Calculated properties

* (10-1)-oriented Cu<sub>3</sub>Gd<sub>11</sub>CeBaO<sub>24</sub> surface (P1): r²SCAN (remark: may be polar) surface energy σ 0.99 J/m2
* (001)-oriented IrMoB surface (Pnma): r²SCAN surface energy σ 2.93 J/m2
* (100)-oriented Sc<sub>7</sub>GaAs<sub>8</sub>O<sub>32</sub> surface (I-42m): r²SCAN surface energy σ 0.94 J/m2
* (001)-oriented IrRhGe<sub>2</sub> surface (Pmn2<sub>1</sub>): r²SCAN surface energy σ 1.64 J/m2
* (10-12)-oriented Ru<sub>7</sub>W surface (P-6m2): r²SCAN surface energy σ 3.22 J/m2
* Rb2AgVSe4 (Fddd), (001) surface: r²SCAN+rVV10 surface energy σ 0.21 J/m2
* (111)-oriented SnInPd surface (Cmce): r²SCAN surface energy σ 0.80 J/m2
* (10-2)-oriented TlGa<sub>5</sub>O<sub>6</sub>H<sub>6</sub>F<sub>12</sub> surface (P-1): r²SCAN surface energy σ 0.53 J/m2
* (10-11)-oriented TaKN<sub>2</sub> surface (R-3m): r²SCAN+rVV10 surface energy σ 1.06 J/m2
* (111)-oriented SnSr surface (Cmcm): r²SCAN surface energy σ 0.52 J/m2
* (100)-oriented ordered Hf<sub>0.5</sub>Zr<sub>0.5</sub>C surface (Fd-3m): r²SCAN surface energy σ 1.79 J/m2
* (001)-oriented Al<sub>2</sub>Cu<sub>2</sub>O<sub>5</sub> surface (Pna2<sub>1</sub>): r²SCAN+U surface energy σ 1.34 J/m2
* (001)-oriented PaRbO<sub>3</sub> surface (Pm-3m): r²SCAN+rVV10 (remark: may be polar) surface energy σ 1.53 J/m2
* (101)-oriented TiMg<sub>6</sub>O<sub>8</sub> surface (C2): r²SCAN surface energy σ 1.85 J/m2
* (110)-oriented GaKTe<sub>2</sub> surface (I4/mcm): r²SCAN (remark: may be polar) surface energy σ 0.69 J/m2
* (10-11)-oriented TiAl<sub>6</sub>NiO<sub>12</sub> surface (R3c): r²SCAN surface energy σ 1.72 J/m2
* (111)-oriented Sn<sub>7</sub>Co<sub>3</sub> surface (Im-3m), spin-restricted: r²SCAN surface energy σ 0.64 J/m2
* (100)-oriented Ir<sub>5</sub>Ni<sub>24</sub> surface (I-43m): r²SCAN surface energy σ 2.18 J/m2
* (001)-oriented Ga<sub>3</sub>Ni<sub>2</sub>Li surface (P4/mmm), spin-restricted: r²SCAN surface energy σ 0.96 J/m2
* Ag4AuRu3(SO4)8 (P-1), (101) surface: r²SCAN surface energy σ 0.44 J/m2
* (102)-oriented BiNiLa<sub>3</sub> surface (Pnma), spin-restricted: r²SCAN surface energy σ 0.82 J/m2
* (321)-oriented Sr<sub>5</sub>Ba<sub>4</sub>B<sub>6</sub>N<sub>12</sub> surface (P-43m): r²SCAN surface energy σ 0.87 J/m2
* (20-1)-oriented Zr<sub>4</sub>Zn<sub>3</sub>CuN<sub>8</sub> surface (Cm): r²SCAN surface energy σ 1.33 J/m2
* Cs6Pb5InBr18 (P-1), (010) surface: r²SCAN+rVV10 (remark: perhaps lowered by a distortion) surface energy σ 0.23 J/m2